Simulation summary

Formula & Symmetry & System & Functional & Remark & Result & lab value \\
\hline
CdInAsS & R3m & - & DFT-PBEsol & doubtful: the gap is so narrow that the bands may be crossed or inverted & calculated smallest direct gap 0.031 eV & - \\
SnGe$_2$Si$_5$ & Pmm2 & - & DFT-HSE06 & - & calculated smallest direct gap 0.959 eV & - \\
Ba$_2$MgF$_6$ & I4/mmm & - & HSEsol & - & calculated smallest direct gap 8.987 eV & - \\
Mg$_2$AgAlTe$_4$ & I$\bar{4}$2m & - & evGW@r²SCAN & - & calculated smallest direct gap 3.297 eV & - \\
SrCuInS3 & Cmcm & -1.5% uniaxial strain along [001] & DFT (LDA) & - & calculated smallest direct gap 0.442 eV & - \\
Ge$_2$TeS$_3$ & C2 & uniaxial [010] strain of +1% & DFT-PBEsol & - & calculated smallest direct gap 1.534 eV & - \\
CaSc$_2$O$_4$ & Pnma & uniaxial [010] strain of +1.5% & DFT-PBEsol & - & calculated smallest direct gap 3.446 eV & - \\
CdHg$_3$MgSe$_5$ & Imm2 & - & DFT-HSE06 & - & calculated smallest direct gap 0.773 eV & - \\
CaO & P6$_3$mc & - & DFT-HSE06 & - & calculated smallest direct gap 5.160 eV; median photon energy of the optical transitions 9.491 eV & CaO (phase not stated): smallest direct gap = 6.93 eV (85 K, from exciton states) \\
MgZnGeSiAs$_4$ & I$\bar{4}$ & uniaxial [110] strain of -1.2% & DFT-PBEsol & - & calculated smallest direct gap 0.887 eV & - \\
AgBiTe$_2$ & R3m & - & evGW@r²SCAN & - & calculated smallest direct gap 1.170 eV & AgBiTe2 (rocksalt (B1), Fm-3m): band gap = 0.3 eV \\
PbZn$_4$S$_3$Se$_2$ & R3m & - & AM05 & - & calculated smallest direct gap 1.330 eV & - \\